Crystal  Symmetry  Case  Method  Remark  Result
rutile tin(IV) oxide  -  Cr_Sn defect, charge +1, spin 1/2, about D2h symmetry  DD-PBE0 on HSE06 geometries  the ground state is unsure  integrated spin density summed over all Cr sites 1.31 electrons; integrated spin density summed over all O sites -0.34 electrons; integrated spin density summed over all Sn sites 0.04 electrons
monoclinic ZrO2  P21/c  Cr on Zr's site, charge -2, spin 2, about C1 symmetry  r2SCAN on HSE06 geometries  -  integrated spin density summed over all Cr sites 3.66 electrons; integrated spin density summed over all O sites 0.25 electrons; integrated spin density summed over all Zr sites 0.09 electrons
diamond cubic elemental silicon  -  In_Si-Crᵢ pair, spin-5/2 defect with charge 0 in a roughly C_3v configuration  r2SCAN on HSE06 geometries  -  integrated spin density summed over all Cr sites 3.78 electrons; integrated spin density summed over all In sites 0.06 electrons; integrated spin density summed over all Si sites 1.17 electrons